| Formula | Space group | Case | Functional | Remark | Bulk modulus B [GPa] | observed |
|---|---|---|---|---|---|---|
| tetragonal ReNi4 | I4/m | - | HSE06 | - | 270 | - |
| tetragonal elemental lead | I4/mmm | - | r2SCAN | - | 43 | Pb (fcc, Fm-3m): bulk modulus 43 GPa |
| rhombohedral PbSi8C | R3m | - | PET-MAD-S 1.6 (machine-learned potential) | - | 82 | - |
| tetragonal MgAg2Sn | P4/mmm | - | PET-OMAD-S (machine-learned potential) | - | 71 | - |
| trigonal Cd3HgSSe3 | P3m1 | - | PET-MAD-S 1.6 (machine-learned potential) | - | 50 | - |
| GeSi3 | P-4m2 | on the lattice of SnSi3 | r2SCAN | - | 50 | - |
| cubic Cs2ScRuO6 | Fm-3m | - | LDA | - | 152 | - |
| monoclinic MgGa2Se3Te | C2 | - | PET-OMat-S (machine-learned potential) | - | 31 | - |
| tetragonal AuCu2Li | I-4m2 | - | PET-MAD-S 1.6 (machine-learned potential) | - | 101 | - |
| tetragonal Fe2Co3Cu3 | P-4m2 | - | PET-OMat-S (machine-learned potential) | - | 161 | - |
| PuNi3 | Pm-3m | - | PBEsol | - | 162 | - |
| trigonal NaScW2O8 | P-3m1 | - | PET-OMAD-S (machine-learned potential) | - | 41 | - |
| Au6InSn | Cmmm | - | PET-OMat-S (machine-learned potential) | - | 92 | - |
| K2NiF4-type dirubidium manganese tetrafluoride | - | - | r2SCAN | - | 46 | - |
| tetragonal Ca2Cu2CoO2S2 | I4/mmm | - | MACE-MPA-0 (machine-learned potential) | doubtful: it relaxed to a cell whose proportions differ from the given one's by over 8% | 82 | - |
| A15 Nb3Pt | Pm-3n | - | MACE-MPA-0 (machine-learned potential) | - | 201 | - |
| monoclinic gadolinium dicarbide | C2/c | - | PBEsol | - | 100 | - |
| tetragonal Fe2Co5Ni | I4/mmm | - | PBEsol | - | 230 | - |
| Co4ZnAl3 | P4/mmm | on the lattice of Co4ZnGa3 | PBEsol | - | 181 | - |
| triclinic ordered Mo0.5W0.5Cr5 | P-1 | - | PET-OMat-S (machine-learned potential) | - | 219 | - |
| tetragonal Ti5WRu4 | P4/mmm | - | MACE-MPA-0 (machine-learned potential) | - | 213 | - |
| PbSnO3 | R-3 | - | PBEsol | - | 40 | - |
| orthorhombic PtFe2Ni5 | Cmmm | - | PET-OMat-S (machine-learned potential) | - | 167 | - |
| rock salt indium monophosphide | - | - | HSEsol | - | 94 | bulk modulus 130 GPa (6-coordinate, high-pressure phase) |